crystal  system  method  remark  result
Ge-alloyed polar Pca2₁ ZrO2 with Ge on 6.25% of cation sites  (001) layer under equibiaxial strain of +1%, one Zr30Ge2O64 special quasi-random cell, domain-wall-free polarization reversal through the tetragonal phase  HSE06 on r²SCAN+rVV10 geometries  the tetragonal structure is distorted  calculated band gap (at the transition state) 5.62 eV
wurtzite GaN co-doped with Ca (8.33% of cation sites) and Si (8.33% of cation sites)  (0001) film, +2% biaxial strain, one Ga40Ca4Si4N48 SQS  DFT (PBEsol)  the same calculation in HSE06 missed its lab check  calculated band gap (counting any defect levels) 1.43 eV
Y-doped polar orthorhombic ZrO2 (Pca2₁) with Y on 6.25% of cation sites and charge-compensating vacancies on 1.56% of O sites  no applied stress, one SQS realization with cell contents Zr30Y2O63  HSE06 on r²SCAN+rVV10 geometries  not checked against measurements  calculated band gap (counting any defect levels) 4.83 eV
rutile (001) TiO2/SnO2 SL  3 and 1 cation planes in turn, stress-free, space group Imma  DD-PBE0 on r²SCAN+rVV10 geometries  not checked against measurements  calculated band gap 3.30 eV
AlN, layered hexagonal, buckling suppressed by constraint, La dopant on 16.7% of cation sites  on a wurtzite-phase (0001) template at +3% epitaxial strain, single quasirandom Al40La8N48 supercell  HSE06 on r²SCAN+rVV10 geometries  this method missed its lab check  calculated band gap (counting any defect levels) 3.24 eV
polar orthorhombic (space group No. 29) ZrO2 co-substituted with La (12.5% of cation sites) and Ce (6.25% of cation sites) plus compensating O-site vacancies (3.12% of O sites)  no applied stress, one SQS realization with cell contents Zr26La4Ce2O62  HSE06 on r²SCAN+rVV10 geometries  not checked against measurements; the polar phase is strongly distorted  calculated band gap (counting any defect levels) 3.47 eV
antipolar o-ZrO2 (Pbca) with Ti substituted at 9.38% of the cation sites  no applied stress, one SQS realization with cell contents Zr29Ti3O64  HSE06 on r²SCAN+rVV10 geometries  not checked against measurements  calculated band gap (counting any defect levels) 4.61 eV
Nb-doped polar orthorhombic (Pca2_1) ZrO2 with Nb on 12.5% of the cation sites and compensating vacancies on 3.12% of the cation sites  no applied stress, one SQS realization with cell contents Zr27Nb4O64  HSE06 on r²SCAN+rVV10 geometries  not checked against measurements  calculated band gap (counting any defect levels) 4.47 eV
TiO2 in its rutile form  (100) film strained 50% of the way to the lattice of RuO2, space group Pnn2  HSE06 on r²SCAN+rVV10 geometries  not checked against measurements  calculated band gap 3.44 eV
Ti-alloyed polar Pca2₁ HfO2 with Ti on 6.25% of cation sites  (111) film, ε_xx = ε_yy = -1%, single SQS cell (Hf30Ti2O64), lowest unconstrained switching pathway found, 32 f.u. switched  HSE06 on r²SCAN+rVV10 geometries  -  calculated band gap (at the transition state) 4.69 eV
wurtzite AlN with Ti on 2.08% of the cation sites and C on 2.08% of the anion sites  no applied stress, one SQS realization with cell contents Al47TiCN47  HSE06 hybrid DFT  this method missed its lab check  calculated band gap (counting any defect levels) 5.04 eV
wurtzite Al0.75Sc0.25N with 25% Ga on the cation sublattice  no applied stress, one SQS realization with cell contents Al24Sc12Ga12N48  HSE06 on r²SCAN+rVV10 geometries  this method missed its lab check  calculated band gap (counting any defect levels) 4.62 eV
180° domain wall of (100) orientation in ZrO2 in its polar orthorhombic Pca2_1 structure  with the tetragonal pattern kept and the polar layers in register  HSE06 on r²SCAN+rVV10 geometries  not checked against measurements  calculated band gap (of a single domain, on the supercell's k-mesh) 5.52 eV; calculated band gap (with the walls, on the supercell's k-mesh) 5.48 eV; VBM position relative to the single-domain VBM 0.02 eV; conduction band offset relative to a single domain -0.03 eV
polar orthorhombic (Pca21) HfO2 with Lu on 12.5% of the cation sites and Ta on 12.5% of the cation sites  stress-free, one quasi-random Hf24Lu4Ta4O64 cell  r2SCAN meta-GGA  not checked against measurements  calculated band gap (counting any defect levels) 4.04 eV
yttrium and cerium co-doped monoclinic ZrO2 (P21/c) on 6.25% and 3.12% of cation sites respectively, with 1.56% of O sites vacant for charge compensation  no applied stress, one SQS realization with cell contents Zr29Y2CeO63  DFT (PBEsol)  not checked against measurements  calculated band gap (counting any defect levels) 1.86 eV
GaN, layered hexagonal, buckling suppressed by constraint, Y dopant on 33.3% of cation sites  on a wurtzite-phase (0001) template at -2% epitaxial strain, single quasirandom Ga32Y16N48 supercell  HSE06 on r²SCAN+rVV10 geometries  this method missed its lab check  calculated band gap (counting any defect levels) 2.51 eV